Calculated properties

[HSE06-D3(BJ)//r2SCAN+rVV10] bulk CrF3 crystal [R-3c], etch reaction CrF3(s) + 3 CH4(g) → Cr(CH3)3(g) + 3 HF(g) (remark: only r2SCAN+rVV10 has a lab check's verdict): total reaction energy per atom removed = 8.16 eV
[r2SCAN+rVV10] NiCl2(10-14) with an extra NiCl2 formula unit, reaction Ni* + 2 Cl* + HNMe2(g) → NiCl(NMe2)(g) + HCl(g) at the added Ni atom (originally bonded to 4 Cl), 1.44 nm² cell (remark: this method missed its lab check on which materials etch): total reaction energy per atom removed = 2.14 eV
[RPBE//r2SCAN+rVV10] LaF3(0001), reaction La* + 3 F* + 2 Htfac(g) → La vacancy + LaF(tfac)2(g) + 2 HF(g) (tfac = trifluoroacetylacetonate) at a top La atom (originally bonded to 9 F), 1.33 nm² cell (remark: r2SCAN+rVV10 missed its lab check on which materials etch): total reaction energy per atom removed = 2.75 eV
[r2SCAN+rVV10] m-HfO2(-111) fluorinated to 18.3 F per nm², reaction Hf* + 4 F* + 2 SiBr4(g) → Hf vacancy + HfF2Br2(g) + 2 SiFBr3(g) at a top Hf atom (originally bonded to 6 F; already out on the surface, 6.3 Å from its lattice site), in a rebuilt form of the surface, 1.31 nm² cell (remark: this method missed its lab check on which materials etch; the surface has many rebuilt forms, and lower ones may exist; the surface is metastable, as it has a lower form): total reaction energy per atom removed = 1.86 eV
[r2SCAN+rVV10] bulk ScF3 crystal [Pm-3m], etch reaction ScF3(s) + CH3CN(g) → ScF3(CH3CN)(g): total reaction energy per atom removed = 2.46 eV
[rev-vdW-DF2//r2SCAN+rVV10] CuCl2(001) facet, reaction Cu* + 2 Cl* + SMe2(g) → Cu vacancy + CuCl2(SMe2)(g) at a top Cu atom (originally bonded to 4 Cl), 1.67 nm² cell (remark: not checked against measurements; a lower magnetic state may exist; its electronic state is in doubt): total reaction energy per atom removed = 1.62 eV
[rev-vdW-DF2//r2SCAN+rVV10] SnF4(001) facet, reaction Sn* + 4 F* + Hacnac(g) → Sn vacancy + SnF3(acnac)(g) + HF(g) (acnac = 4-iminopent-2-en-2-olate) at a top Sn atom (originally bonded to 6 F), 1.65 nm² cell (remark: r2SCAN+rVV10 missed its lab check on which materials etch): total reaction energy per atom removed = 2.72 eV
[ωB97M-V//r2SCAN+rVV10] bulk NiO [Fm-3m], etch reaction NiO(s) + 2 HCl(g) + 2 NH3(g) → NiCl2(NH3)2(g) + H2O(g) (remark: only r2SCAN+rVV10 has a lab check's verdict; another spin state is close in energy): total reaction energy per atom removed = -1.21 eV